Calculated properties

compound & symmetry & system & theory & remark & result & experiment \\
\hline
SnSi5C6 & P3m1 & neutral Si vacancy (site 3 of 5), 36-atom cell & PBE & - & avg. 1NN radial relaxation around the defect (+ outward, − inward) 0.257 angstrom; maximum displacement of a host atom from its unrelaxed position 0.282 angstrom & - \\
3R graphite (C) & - & ultrathin sheet, 3L & LDA & doubtful: the reference from which the result counts may be unsound & cleavage energy E$_{cl}$ 0.1 J m-2 & - \\
SnS$_{2}$ & - & Br at the S position in a sheet, on 1 of 24 sublattice sites & PBE & - & unit cell dimension a 3.711 angstrom; thickness t measured between outermost atomic centres 3.316 angstrom; average distance from the dopant site to its 3 nearest neighbors 2.928 angstrom; ΔA$_{atom}$/A$_{atom}$ 0.905 % & - \\
In$_{2}$AlSb$_{3}$ & P3m1, No. 156 & neutral native Al interstitial, supercell of 36 atoms & PBE & - & maximum displacement of a host atom from its unrelaxed position 2.721 angstrom & - \\
ordered Sn$_{0.75}$Si$_{0.25}$C & P$\bar{4}$3m, No. 215 & - & LDA & - & ε$_{∞}$ (isotropic average) 8.935; directionally averaged long-wavelength refractive index 2.989; n$_{e}$ − n$_{o}$ 0.000 & - \\
TiSiGe & F222, No. 22 & - & PBEsol & - & average volume per atom 15 Å³ per atom & - \\
Mg$_{2}$SnO$_{4}$ & Pbam, No. 55 & - & HSE06@PBE & - & calculated minimum direct band gap 4.659 eV & - \\
ScGaAlN$_{3}$ & P3m1, No. 156 & (11$\bar{2}$0) surface plane, slab thickness = 9.7 Å & HSE03 & - & E$_{vac}$ − E$_{CBM}$ 2.3 eV & - \\
chalcopyrite CuTlSe$_{2}$ & - & (110) surface plane, slab thickness = 8.3 Å & PBEsol & - & specific surface energy 0.4 J m-2 & - \\
Ca$_{2}$Cl$_{3}$F & Pn$\bar{3}$m, No. 224 & - & PBEsol & - & hole effective mass m$_{h}$* harmonically averaged over directions 0.897 m₀; largest normal-mode wavenumber at the simulation cell's Brillouin-zone center 264.6 cm^-1 & - \\
InAl2P3 & Imm2 & - & PET-OMAD-S (machine-learned potential) & - & enthalpy of formation -0.4 eV per atom & - \\
MnPtS4 & P2/m & sheet, 1 layer & PBE & - & magnetic moment 0.5 μB per atom & - \\
YZrCl$_{2}$ & R3m, No. 160 & - & r2SCAN+D3(BJ) & - & average volume per atom 25 Å³ per atom & - \\
Ag$_{3}$Al$_{4}$ & C2/m, No. 12 & (100) surface plane, slab thickness = 17.2 Å & PBEsol & - & specific surface energy 1.2 J m-2 & - \\
GaAlSe$_{3}$ & Cc, No. 9 & - & PBE & - & enthalpy of formation -0.7 eV per atom & - \\
wurtzite MgS & P63mc & (10-10) surface, 7.0 Å film & r2SCAN & - & calculated band gap E$_{g}$ 3.9 eV & - \\
Sc$_{2}$Y$_{2}$AlN$_{5}$ & R3m, No. 160 & neutral Y vacancy (site 1 of 2), 30 atoms per supercell, pure elements as reference & PBE & doubtful: it includes the strain energy of another functional's geometry & energy of formation 8.0 eV & - \\
B$_{2}$NP & R3m, No. 160 & (11$\bar{2}$0) surface plane, slab thickness = 8.7 Å & PBEsol & - & mean NN distance 1.632 angstrom; film thickness (nucleus to nucleus) 8.109 angstrom; separation of the closest pair of atoms 1.483 angstrom & - \\
CdMnS2 & R3m & (11-20) surface, 8.2 Å film & PBEsol & not the ground state & magnetic moment 1.2 μB per atom & - \\
Co$_{9}$S$_{8}$ & I4/mmm, No. 139 & - & PBE & - & unit cell dimension a 6.922 angstrom; cell parameter along the c axis 9.789 angstrom & - \\
TiVO4 & Cmmm & neutral V vacancy, 24-atom cell, from the pure elements & r2SCAN & doubtful: it includes the strain energy of another functional's geometry & energy of formation 7.9 eV & - \\
MoSTe & R3m, No. 160 & ultrathin sheet, layer number N = 1 & PBE+D3(BJ) & doubtful & E$_{vac}$ − E$_{CBM}$ 3.3 eV & - \\
Bi2V2O7Cl & P1 & close pair & r2SCAN & - & calculated width of the largest electronic gap close to E$_{F}$ 1.612 eV; calculated HOMO-LUMO gap 0.752 eV & - \\
SnSSe & P$\bar{3}$m1, No. 164 & - & MACE-MPA-0+D3(BJ) (machine-learned potential) & - & enthalpy of formation -0.5 eV per atom & - \\
WMoSeTe$_{3}$ & Imm2, No. 44 & - & rev-vdW-DF2 & - & average volume per atom 24 Å³ per atom & - \\
Ga$_{3}$Al$_{5}$As$_{4}$Sb$_{4}$ & P3m1, No. 156 & - & PBEsol & - & unit cell dimension a 4.175 angstrom; cell parameter along the c axis 27.54 angstrom & - \\
CdTe & - & (110) surface plane, slab thickness = 13.6 Å & HSE06@PBE & - & calculated minimum direct band gap 2.017 eV & bulk CdTe (zincblende, F-43m): band gap = 1.4 eV \\
Al5GaN6 & - & (10-10) film, about 9 Å thick ({11-20} on the underlying hexagonal axes), with B for the outermost Al & optB88-vdW & - & E$_{vac}$ − E$_{VBM}$ 6.5 eV & - \\
LaHg & P4/mmm, No. 123 & Zn at the Hg position, (001)-oriented, in-plane biaxial strain of +3%, 1 of 16 sites doped & LDA & doubtful: it includes the strain energy of another functional's geometry & substitutional energy 0.7 eV & - \\
Ba$_{2}$F$_{2}$BrCl & P4mm, No. 99 & neutral Cu interstitial, supercell of 24 atoms & LDA & - & calculated width of the largest electronic gap close to E$_{F}$ 2.397 eV; calculated HOMO-LUMO gap 0.000 eV & - \\
Mn2ZnAl & P4/mmm & (110) surface, 3.8 Å film & PET-OMat-S (machine-learned potential) & - & specific surface energy 1.6 J m-2 & - \\
ordered Sn$_{0.25}$Ge$_{0.75}$ & P6$_{3}$mc, No. 186 & neutral Ge vacancy (next to 3 Ge and 1 Sn), supercell of 32 atoms & PBEsol+D3(BJ) & - & density of states within about 0.4 eV of the Fermi energy 0.228 states/eV per atom & - \\